DFT results

[GGA-PBE] K2AuScCl6 (Fm-3m): hole mass (harmonic mean over directions) = 0.835 m_e
[GGA-PBE] monoclinic zirconium(IV) oxide, +1.5% uniaxial strain along [010] (remark: doubtful): hole mass (harmonic mean over directions) = 3.073 m_e
[mBJ] monoclinic GeS2Se2Si (C2), -0.5% uniaxial strain along [001]: mean electron mass = 0.54 m_e
[r²SCAN] orthorhombic scandium orthotantalate (Cmc21), +2.4% uniaxial strain along [100]: longest distance from Sc to its first shell of neighbours = 2.590 Å, mean transverse strain = -0.865 %